Computed values

crystal & space group & case & theory & remark & result & measured \\
\hline
Pd$_{3}$Sn & Pmmn, No. 59 & -0.8% biaxial strain parallel to (100) & DFT (PBEsol) & - & distance from tin to the furthest atom in its first coordination sphere 2.914 angstrom; lattice strain perpendicular to the (100) planes 0.809 % & - \\
ordered Sc$_{0.5}$Ga$_{0.5}$BN$_{2}$ & P-42m, No. 111 & -0.8% [110] uniaxial strain & DFT (PBEsol) & - & conduction-band effective mass 1.15 mₑ & - \\
ordered Ta$_{0.5}$Nb$_{0.5}$VO$_{5}$ & Pm, No. 6 & - & DFT (LDA) & - & E$_{f}$ -2.89 eV atom⁻¹ & - \\
BaPd$_{2}$Ge$_{2}$ & I4/mmm, No. 139 & 8 GPa & SevenNet-0 (machine-learned potential) & - & volume per atom 19.8 Å³/atom & - \\
AuSbS$_{2}$ & P3m1, No. 156 & - & PBE+D3(BJ) & - & volume per atom 25.5 Å³/atom & - \\
antifluorite Mg2Ge & Fm-3m & - & PET-OMat-S (machine-learned potential) & - & G$_{VRH}$ 37.05 GPa; E$_{VRH}$ 89.46 GPa; elastic modulus C$_{11}$ 103.9 GPa; elastic modulus C$_{12}$ 24.50 GPa; elastic modulus C$_{44}$ 35.39 GPa; Hill-averaged Poisson ratio 0.207 & shear modulus = 46.8 GPa (Voigt average from measured stiffnesses), C11 = 118 GPa (single crystal, 298 K, adiabatic), C12 = 23 GPa, C44 = 47 GPa (single crystal, 298 K, adiabatic) \\
MgZn$_{5}$O$_{6}$ & P3m1, No. 156 & - & DFT (PBEsol) & - & directional harmonic mean hole mass ⟨1/m$_{h}$*⟩⁻¹ 0.577 mₑ & - \\
Na2MoO4 & Cmcm & - & optB88-vdW & - & calculated min. direct gap 4.439 eV & Na2MoO4 (Fd-3m): optical gap = 4.57 eV (absorption edge from [F(R)hv]^2 plot, UV-Vis diffuse reflectance) \\
ordered Sn$_{0.5}$Ge$_{0.5}$S$_{0.5}$Te$_{0.5}$ & R3m, No. 160 & - & r2SCAN+rVV10 & - & directional harmonic mean hole mass ⟨1/m$_{h}$*⟩⁻¹ 0.126 mₑ & - \\
lutetium oxide chloride & P4/nmm, No. 129 & constrained to the LaOCl lattice & SCAN & - & calculated band-gap energy 4.50 eV & - \\
ruthenium(VIII) oxide & C2/c, No. 15 & 8 GPa & rev-vdW-DF2 & doubtful & directional harmonic mean hole mass ⟨1/m$_{h}$*⟩⁻¹ 1.462 mₑ & - \\
CdPSe$_{3}$ & R-3, No. 148 & +2% biaxial strain parallel to (0001) & rev-vdW-DF2 & - & strain energy per atom 5.805 meV atom⁻¹; mean in-plane stress σ$_{∥}$ (positive = tensile) 1.828 GPa & - \\
ErCoAgB$_{2}$ & I-4m2, No. 119 & - & MACE-MPA-0 (machine-learned potential) & - & G$_{VRH}$ 27.35 GPa; E$_{VRH}$ 76.96 GPa; elastic modulus C$_{11}$ 200.6 GPa; elastic modulus C$_{12}$ 115.8 GPa; elastic modulus C$_{13}$ 95.05 GPa; elastic modulus C$_{33}$ 225.8 GPa & - \\
Ge$_{3}$C & P-4m2, No. 115 & - & vdW-DF & without LO-TO splitting & maximum zone-center phonon frequency (no LO-TO splitting) 502 cm-1 & - \\
YInH$_{6}$O$_{6}$ & P-6, No. 174 & - & LAK & - & E$_{f}$ -1.74 eV atom⁻¹ & - \\
Tl$_{4}$O$_{3}$ & - & 2D form, under an in-plane biaxial strain of -2% & DFT (LDA) & - & electron affinity (EA) 3.81 eV & - \\
epsilon-hafnium(II) hydride & - & - & DFT (PBEsol) & - & electronic DOS in a window of about ±0.2 eV centered on the Fermi energy 0.182 states/eV per atom; mean Fermi speed 4.743 10⁵ m/s; ħω_p (directional average) 3.931 eV; Drude ħω_p (ab-plane component) 3.884 eV; intraband plasma energy for polarisation parallel to the c axis 4.023 eV; ρ$_{0λ}$ averaged over transport directions 18.96 10⁻¹⁶ Ω m² & - \\
ordered W$_{0.5}$Mo$_{0.5}$Se$_{0.75}$Te$_{1.25}$ & Pm, No. 6 & +0.5% [010] uniaxial strain & PBE+D3(BJ) & - & electronic DOS in a window of about ±0.4 eV centered on the Fermi energy 0.335 states/eV per atom; strain energy per atom 0.132 meV atom⁻¹; longitudinal stress in uniaxial tension (+) or compression (−) 0.472 GPa & - \\
Sn$_{3}$PtSe$_{8}$ & P-3m1, No. 164 & - & rVV10 & - & elastic modulus C$_{44}$ 10.23 GPa; Hill-averaged Poisson ratio 0.302 & - \\
KMn$_{2}$F$_{6}$ & Imma, No. 74 & - & DFT (r2SCAN) & - & net spin moment 1.00 μB per atom & - \\
ordered Sc$_{0.4}$In$_{0.2}$Al$_{0.4}$N & C2/m, No. 12 & +0.5% biaxial strain parallel to (010) & DFT (PBEsol) & - & lattice parameter a 10.16 angstrom; unit cell dimension b 3.094 angstrom; c lattice constant 7.643 angstrom; crystal density 5.218 g/cc; average nearest-neighbor distance ⟨d$_{NN}$⟩ 2.107 angstrom; minimum first-shell coordination distance d$_{min}$ of Sc 2.128 angstrom & - \\
VSnS$_{2}$Se$_{2}$ & P3m1, No. 156 & +1.6% biaxial strain parallel to (0001), zero out-of-plane strain & DFT (LDA) & - & net spin moment 0.17 μB per atom & - \\
YNbAs$_{2}$Cl$_{2}$ & P-6m2, No. 187 & - & DFT (LDA) & - & electronic DOS in a window of about ±0.2 eV centered on the Fermi energy 0.748 states/eV per atom & - \\
cubic BaCl2 & Fm-3m & -0.75% uniaxial strain along [001] & DFT (PBE) & - & static dielectric constant 8.3 & unstrained BaCl2 (Pnma): static permittivity = 9.81 (298 K) \\
ordered AlAs$_{0.8}$Sb$_{0.2}$ & I-4m2, No. 119 & -1% biaxial strain parallel to (001) & PET-MAD-S 1.6 (machine-learned potential) & - & volume per atom 23.9 Å³/atom & - \\
Nb$_{2}$MoReS$_{8}$ & Pmm2, No. 25 & -1.6% [100] uniaxial strain & PBE+D3(BJ) & - & electronic DOS in a window of about ±0.4 eV centered on the Fermi energy 0.249 states/eV per atom; strain energy per atom 3.138 meV atom⁻¹; longitudinal stress in uniaxial tension (+) or compression (−) -3.434 GPa & - \\
ordered Ba$_{0.5}$Sr$_{0.5}$TiO$_{3}$ & P4/mmm, No. 123 & - & DFT (r2SCAN) & - & E$_{f}$ -3.43 eV atom⁻¹ & - \\
NaInS$_{2}$ & R-3m, No. 166 & +3% biaxial strain parallel to (0001), zero out-of-plane strain & DFT (PBEsol) & - & strain energy per atom 15.66 meV atom⁻¹; mean in-plane stress σ$_{∥}$ (positive = tensile) 3.775 GPa & - \\
Be$_{3}$B$_{2}$O$_{6}$ & P4$_{2}$/mnm, No. 136 & -2% [100] uniaxial strain & DFT (PBEsol) & - & calculated min. direct gap 7.847 eV & - \\
HfNF & F-43m, No. 216 & - & DFT (LDA) & - & conduction-band effective mass 0.98 mₑ & - \\
InN & F-43m & -2% biaxial strain in the (001) plane & DFT (LDA) & - & strain energy per atom 5.751 meV atom⁻¹; mean in-plane stress σ$_{∥}$ (positive = tensile) -2.976 GPa & - \\
ordered BaZr$_{0.5}$Ti$_{0.5}$O$_{3}$ & Fm-3m, No. 225 & - & revPBE & doubtful: it includes the strain energy of another functional's geometry & E$_{f}$ -2.98 eV atom⁻¹ & - \\